Calculated properties

Q: What does WC give for hexagonal MgSc₂B₆ (101̄0) [P6/mmm, #191] (18.6 Å thick layer)?
A: The work function is 3.47 eV.

Task: estimate the r2SCAN meta-GGA result for rhombohedral Cu₂Ni₃Ge₂ (101̄1) [R3̄m, #166] (10.1 Å thick layer).
Answer: work function 4.84 eV